Computed values

Calculations on Sn on Zn's site in zinc-blende ZnSe in F-43m (charge 0, atom: Se with 3 Zn at 2.43 Å and 1 Sn at 2.82 Å, 2.8 Å from the defect) with HSE06 ΔSCF on r2SCAN geometries (remark: such values missed their lab check, which had only other elements) yield a core-level Se 3d binding-energy shift (relative to the perfect crystal) of -0.46 eV.